First-principles data

At the RPBE//rev-vdW-DF2 level, MoOF adsorbed on N-precovered Mo(110) with 7.1 N atoms per nm² (1.12 nm² of surface per periodic cell) (remark: the same calculation in rev-vdW-DF2 missed its lab check on clean surfaces; the layer rearranges into a higher form than its reference, and a lower one may exist) shows an adsorbate binding energy (negative = attractive) of -3.75 eV and an E_ads − E_ads(clean surface), positive if weaker of 0.64 eV.

At the PBE0-D3(BJ)//ωB97X-D3(BJ) level, dissociative electron ionisation of an isolated SnCl2(OH)2 molecule into SnCl2(OH)⁺, neutral OH and 2 outgoing electrons (remark: not checked against measurements) shows a 0 K thermochemical threshold energy of 12.00 eV.

At the RPBE level, a Ru(Si) center in cobalt monosilicide (CoSi) (P213) (remark: it's magnetic in only some functionals) shows a μ_Ru of the defect atom (local, > 0 if aligned with the cell moment) of 0.00 μB.

According to r2SCAN + spin-orbit coupling, Sr3Ag2 (R-3) (cell and coordinates from the r²SCAN meta-GGA) has a (ρ₀λ)_a, constant mean free path of 35.3 ×10⁻¹⁶ Ω m², a ρ₀λ product along c (constant mean free path approximation) of 25.5 ×10⁻¹⁶ Ω m² and a ρλ product (constant mean free path, from the direction-averaged conductivity) of 31.3 ×10⁻¹⁶ Ω m².

At the LAK on r2SCAN geometries level, a Zn atom (bonded to 3 O; to 5 O without the defect; 2.42 Å from the defect) at interstitial H (charge -1; as H on metal; nearest metals Ga at 1.6 Å, Ga at 2.4 Å, Zn at 2.4 Å, Ga at 2.8 Å and Zn at 2.9 Å) in In-Ga-Zn oxide (amorphous, 1:3:2 metal atomic ratio) (remark: such values missed their lab check; a learned potential made the glass; usually not the lowest form at this charge; includes a lasting rearrangement of the glass; the sign means little, as η is near 1) shows a zinc-67 quadrupolar coupling C_Q of 44.7 MHz.

According to PBEsol + transition-state theory with r2SCAN vibrations, hafnium disilicide (HfSi2) (Cmcm) (Hf-rich by 0.2 at.%) (remark: the same calculation in r2SCAN missed its lab check on diffusion in compounds; a lower path may exist) has an activation energy for net-transport (non-tracer) diffusion of whole formula units along the c axis at 300 °C of 1.88 eV, a base-10 logarithm of the formula-unit diffusion coefficient for net, non-tracer transport parallel to c, in cm²/s, at 100 °C of -30.7, a base-10 logarithm of the formula-unit diffusion coefficient for net, non-tracer transport parallel to c, in cm²/s, at 300 °C of -21.8 and a base-10 logarithm of the formula-unit diffusion coefficient for net, non-tracer transport parallel to c, in cm²/s, at 400 °C of -19.4.

At the r2SCAN-D4//ωB97X-D3(BJ) level, the gas-phase ion-pair formation e⁻ + WCp2H → WCp2⁺ + H⁻ + e⁻ (remark: not checked against measurements) shows a 0 K thermochemical threshold energy of 8.16 eV.

At the PBE0-D3(BJ)//ωB97X-D3(BJ) level, the gas-phase dissociation HfCp2(NH2)2 → HfCp2(NH2) + NH2 (remark: not checked against measurements) shows a dissociation energy at 0 K of 3.57 eV.

According to CCSD(T)//ωB97X-D3(BJ), gaseous BMe(OH) (name: hydroxo(methyl)boron) (remark: not checked against measurements) has a vertical ionisation energy (VIE) of 7.70 eV, an adiabatic ionization potential of 6.22 eV, an AEA of 0.24 eV and a vertical detachment energy of the anion of 0.46 eV.

According to transition-state theory with Eckart tunneling on r2SCAN-D4//ωB97X-D3(BJ), the gas-phase ligand exchange Pt(CH3)3Cp + AlH3 → PtH(CH3)3 + AlH2Cp (remark: not checked against measurements; one step's saddle wasn't found in DFT; the pair may be trapped as a complex) has a log₁₀ of the rate coefficient in cm³ molecule⁻¹ s⁻¹ at 100 °C in the high-pressure limit of -17.5, a log₁₀ of the rate coefficient in cm³ molecule⁻¹ s⁻¹ at 200 °C in the high-pressure limit of -15.4, a log₁₀ of the rate coefficient in cm³ molecule⁻¹ s⁻¹ at 300 °C in the high-pressure limit of -14.4 and a log₁₀ of the rate coefficient in cm³ molecule⁻¹ s⁻¹ at 400 °C in the high-pressure limit of -14.2.

At the rev-vdW-DF2 level, the reaction HCl* → Cl* + H* on Al-terminated θ-CuAl2(001) precovered with 9.6 Cl per nm² (1.46 nm² of surface per periodic cell) (remark: this method missed its lab check on clean surfaces' barriers; the surface itself rearranges; the layer has a lower arrangement that the search missed; may include a further rebuilding of the surface) shows an activation barrier relative to the adsorbed reactant of 0.63 eV.

According to r2SCAN, an O atom (bonded to 4 In; 2.97 Å from the defect) at an O vacancy (charge 0; the missing O was bonded to 2 In and 1 Ga; nearest metals In at 2.4 Å, In at 2.5 Å, Ga at 3.1 Å, Ga at 3.4 Å and In at 3.5 Å) in amorphous InGaZnO4 of low density (5.24 g/cm³) (remark: such values missed their lab check; a learned potential made the glass) has a C_Q(¹⁷O) of -2.69 MHz and a quadrupolar asymmetry of 0.83.

At the transition-state theory on rev-vdW-DF2//r2SCAN+rVV10 (no better than guessing on published processes) level, the initial uptake of RuO4 with no inhibitor on bare Ru(0001) versus amorphous Al2O3 with 7.2 F per nm² (precursor pressure of 10 Pa) (remark: this method missed its lab check on sticking probabilities; first steps on ideal surfaces, not a film's selectivity; one patch of a glass that a learned potential made; the limits are for a further step that takes 1 s or no time; the slab has a lower form; this approach missed its lab check on selectivity; uptake on Ru(0001) may be too high) shows a lower limit of log10 of the uptake rate on Ru(0001) over that on fluorinated Al2O3 (150 °C) of 8.7, a lower limit of log10 of the uptake rate on Ru(0001) over that on fluorinated Al2O3 (250 °C) of 7.8, a lower limit of log10 of the uptake rate on Ru(0001) over that on fluorinated Al2O3 (350 °C) of 7.2, a upper limit of log10 of the uptake rate on Ru(0001) over that on fluorinated Al2O3 (150 °C) of 18.3, a upper limit of log10 of the uptake rate on Ru(0001) over that on fluorinated Al2O3 (250 °C) of 18.0 and a upper limit of log10 of the uptake rate on Ru(0001) over that on fluorinated Al2O3 (350 °C) of 17.8.

At the PBEsol ΔSCF on r2SCAN+rVV10 geometries level, a C atom (bonded to 2 H, C and S) of intact adsorbed HexSH on bare TiN(100) (coverage 0.86 per nm²) (remark: its lab check passed, but had no case like this; the hole is probably overscreened in this small cell) shows a C 1s core-level binding energy relative to E_F (calibrated against one experimental peak) of 286.41 eV.

According to a collision-limit estimate on CCSD(T)//PBE0-D3(BJ), the gas-phase reaction MnCl(CO)5 → Mn(CO)5 + Cl (remark: not checked against measurements; a large T1 diagnostic) has a common logarithm of an upper bound on the high-pressure-limit rate constant in s⁻¹ at 200 °C of -17.8, a common logarithm of an upper bound on the high-pressure-limit rate constant in s⁻¹ at 300 °C of -11.7 and a common logarithm of an upper bound on the high-pressure-limit rate constant in s⁻¹ at 400 °C of -7.4.

At the r2SCAN level, lithium interstitial in hydrogenated silicon nitride glass (SiN:H), 20 at.% hydrogen (0 charge state, average over supercells) (remark: the glass is a bond-switching model; charge or spin leaves the guest in some cells) shows an atoms-in-molecules charge of Li at the migration TS of 0.90 e, a net spin moment at the migration saddle point of 1 μB, a closest-atom distance from Li in the transition-state configuration for migration of 1.87 Å and an elastic strain energy of the glass network at the migration transition state of 2.48 eV.

According to r2SCAN ΔSCF on r2SCAN+rVV10 geometries, a surface Ni atom (bonded to 5 Si, and to Ga of the adsorbate; 0.1 Å below the adsorbate-free surface's top heavy atom) beside intact adsorbed GaEt3 on clean NiSi(010) surface (indexed in Pnma with b as the shortest axis) (coverage 0.89 × 10¹⁴ cm⁻²) (remark: its lab check passed, but had no case like this; the thin slab distorts; the surface is metastable, as it has a lower form; partly dissociated, with a bond stretched by over 18%; at best metastable, as a reacted form is lower) has an E_B(Ni 2p3/2) − E_B(substrate Ni 2p3/2) of -0.58 eV, a Ni 2p3/2 initial-state shift vs. the substrate line of -0.59 eV and a screening component of the substrate-referenced nickel 2p3/2 binding-energy shift of 0.01 eV.

At the r2SCAN on HSE06 geometries level, Mn on Ga's site in wurtzite GaN (P63mc) (charge -1, spin 5/2, about C3v symmetry, nucleus: N with 3 Ga at 1.90 to 1.91 Å and 1 Mn at 2.07 Å, 2.07 Å from the atom with the most spin, mean of 3 alike) (remark: in a test radical the isotropic part was over 25% off the all-electron value) shows a ¹⁴N isotropic hyperfine coupling constant of 2.11 MHz and an axial part b of the ¹⁴N hyperfine interaction (A∥ = a_iso + 2b) of 0.36 MHz.

According to r2SCAN, interstitial H near the interfaces of ZrO2 on an interfacial SiO2 layer on Si(001) (1.0 Å into the Si from interface 1, the upper (001) face of Si against SiO2, bonded to 2 Si at charge +1, bonded to 1 Zr at charge -1) (remark: one site in one model; one charge is only metastable; a lower state of another sort isn't counted; its depth differs with its charge; the same calculation in HSE06 missed its lab check) has a 0/-1 CTL with respect to the VBM of Si of -1.03 eV.

At the r2SCAN+rVV10 with PBEsol's Born charges and ε∞ level, Ruddlesden-Popper Sr2TiO4 with 2 K for Sr and 2 Ta for Ti in 4 formula units (lowest arrangement found, stress-free, space group P4mm, the ideal Ruddlesden-Popper cell's axes a ≤ b, single domain at 0 K and fixed strain) (remark: this method missed its lab check; functionals disagree on whether it's polar; the cell is polar, so this may be a frozen ferroelectric's response) shows a mean static dielectric constant ε_0 of 101, a static relative permittivity along the a axis of 144, a static dielectric constant along b of 144 and a c-axis static dielectric constant of 13.7.

According to DLPNO-CCSD(T)/CBS//B3LYP-D4 plus ωB97M-V/SMD solvation, the aqueous cleavage of the Si-Cl bond of Si(OH)3-Cl by HF2⁻ (3 further explicit waters, etchant at 1 mol/L, an alternative to the lowest path found, direct path with no adduct) (remark: this method missed its lab check) has a maximum Gibbs energy rise from the reactants or any minimum to a later transition state at 25 °C of 37.7 kJ/mol.

At the harmonic transition-state theory on RPBE//rev-vdW-DF2 level, BO* + * → B* + O* on Al/Rh-terminated RhAl(110), with * a surface site shows a log10 k_f(200 °C) in s⁻¹ of -10.7, a log10 k_f(300 °C) in s⁻¹ of -6.9, a log10 k_f(400 °C) in s⁻¹ of -4.2 and a log10 of the reverse rate coefficient in s⁻¹ per surface site at 300 °C, for unit coverages of the reacting species of 5.7.

At the HISS level, vacant O site near the boundary between non-crystalline SiO2 and non-crystalline InGaZnO4 (0.1 Å into the amorphous SiO2 from interface 2, total charge 0, reaction: the O vacancy + H2 → 2 H on its cations) (remark: one path at one site in one model; not checked against measurements) shows an energy of the initial state with respect to the neutral site plus free H2 of 0.41 eV, a ΔE_TS vs. neutral site + H2(g) of 1.81 eV and an energy change from the isolated neutral site and gaseous H2 to the final state of -0.62 eV.

At the PBE0-D4//rev-vdW-DF2 level, solid W(C8H10)(CO)3 (C8H10 has SMILES Cc1cccc(C)c1) (molecular crystal, sp. gr. P21/m, Z(primitive) = 2, assumed isotypic with the Cr analogue) (remark: the same calculation in rev-vdW-DF2 missed its lab check on differences between like compounds; melting and decomposition are ignored; this method overstates metal-organics' vapor pressures, on average over tenfold) shows a log₁₀(P_sat/Pa) at 25 °C of -2.4, a log₁₀(P_sat/Pa) at 100 °C of 1.2, a log₁₀(P_sat/Pa) at 150 °C of 2.9, a log₁₀(P_sat/Pa) at 200 °C of 4.3 and a T_sub at a vapor pressure of 1 Torr of 398 K.